Relaxed structures from a DFT study of the reaction Si-C + HBr → Si-Br + H-C of one molecule with one Si-C bond in organosilicate glass (SiCOH) with CH2 as a quarter of its bridges (modelled as Si32C16O48H32)

They can include metastable forms, forms that only their symmetry keeps from distorting, and reference structures, such as a clean host or a free molecule. Many lattices were held, and may come from another functional. Learned potentials proposed many of the starting structures, and made any amorphous part.

A cell of the film after the reaction (1 Br, 16 C, 33 H, 48 O and 32 Si atoms), relaxed in r2SCAN+rVV10:
130
Lattice="12.08 0.0068 0.0927 0.0092 11.5785 -0.2185 0.0942 -0.2168 11.8765" pbc="T T T"
H 6.45 6.718 0.101
O 8.536 0.627 0.196
O 9.109 7.137 0.202
H 10.096 3.774 0.331
O 11.529 8.238 0.284
C 6.678 5.688 0.416
O 2.619 2.079 0.476
H 3.819 6.499 0.583
Si 8.536 5.657 0.683
H 2.37 9.155 0.653
Si 3.392 0.756 0.999
Si 1.633 3.22 1.079
O 4.915 1.159 1.338
O 0.108 11.478 1.36
Si 11.484 1.364 1.485
O 1.079 6.454 1.454
Si 0.402 7.945 1.478
C 1.79 9.159 1.575
C 3.983 6.379 1.666
Si 8.345 0.975 1.777
O 7.296 2.239 1.787
O 0.417 2.529 1.885
Si 5.529 5.343 1.85
O 5.186 3.744 1.978
H 4.249 7.378 2.036
H 6.837 10.682 1.95
O 2.336 4.198 2.139
Si 1.349 10.836 2.171
Si 5.74 2.248 2.274
Si 2.343 5.808 2.285
O 2.652 0.225 2.351
H 2.473 8.781 2.353
C 9.962 1.518 2.49
C 9.027 5.539 2.481
H 9.847 6.25 2.62
C 7.603 11.182 2.563
H 9.469 4.55 2.656
H 9.867 2.57 2.787
H 10.451 8.544 2.842
H 8.364 10.425 2.798
C 11.449 8.169 3.096
O 6.266 5.835 3.232
H 10.15 0.965 3.423
H 11.314 7.222 3.637
O 0.791 10.709 3.699
Si 7.779 5.73 3.84
O 2.023 6.125 3.843
C 5.675 1.67 4.03
Si 0.155 9.307 4.213
H 4.839 10.259 4.16
H 4.644 1.462 4.343
Si 6.753 0.158 4.364
H 7.809 8.093 4.593
H 6.035 2.491 4.665
O 7.897 4.334 4.71
H 6.272 9.377 4.654
O 1.484 8.556 4.8
C 5.73 10.318 4.809
C 8.047 7.125 5.048
Si 1.865 7.005 5.16
H 9.13 7.165 5.255
O 7.95 0.501 5.463
Br 10.426 9.983 5.459
O 3.226 6.84 5.987
H 0.526 2.017 6.139
O 0.627 6.572 6.099
Si 8.23 4.143 6.28
H 0.776 3.748 6.42
O 9.849 4.11 6.499
Si 5.068 10.345 6.522
Si 7.289 6.892 6.742
Si 8.346 1.296 6.808
O 7.603 2.74 6.785
O 5.681 7.109 6.771
O 4.017 9.136 6.788
C 0.409 2.82 6.878
H 0.301 10.061 6.86
O 4.285 0.177 6.986
O 9.944 1.564 6.974
O 7.53 5.32 7.119
Si 4.18 7.553 7.069
Si 10.686 2.984 7.354
Si 0.192 7.501 7.382
C 0.686 9.284 7.507
H 1.778 9.348 7.472
O 10.706 7.147 7.559
H 8.301 8.901 7.703
O 6.173 10.19 7.726
O 7.886 0.525 8.132
C 8.067 7.899 8.077
O 2.889 1.929 8.269
Si 1.372 2.499 8.427
Si 3.863 0.664 8.489
H 0.38 9.536 8.529
O 3.706 7.171 8.579
O 1.06 6.985 8.651
Si 9.594 7.158 8.734
Si 6.78 11.297 8.765
O 10.466 3.33 8.945
H 7.332 8.025 8.881
H 10.461 10.501 8.877
O 3.051 11.003 8.95
O 1.565 3.94 9.145
H 9.856 0.551 9.272
O 0.541 1.418 9.311
H 5.827 1.926 9.292
O 9.321 5.666 9.297
C 5.423 0.92 9.476
Si 2.382 7.284 9.523
C 10.315 11.299 9.614
O 10.299 8.028 9.912
Si 10.244 4.542 10.024
O 7.585 10.539 9.966
O 2.467 8.748 10.247
Si 2.449 10.381 10.305
Si 11.885 0.431 10.449
Si 1.153 4.822 10.43
O 11.675 5.255 10.386
H 5.213 0.858 10.55
O 0.919 10.853 10.523
O 2.228 6.063 10.598
Si 8.983 10.804 10.809
H 8.658 3.272 11.398
H 6.503 4.837 11.437
Si 10.138 8.099 11.515
O 3.388 10.944 11.529
C 9.423 4.037 11.586
O 11.467 1.319 11.75
O 1.233 3.872 11.716
O 9.399 9.53 11.758
